First-principles data

Ag8Os13Te26 (C2/m); r2SCAN+rVV10; density 10.58 g/cm³; energy above competing phases 85 meV/atom; cohesive energy 4.35 eV/atom; states at Fermi level 0.10 per eV per atom
LiAl3 (I4/mmm); DFT-r2SCAN; shear modulus 42 GPa; Young's modulus 104 GPa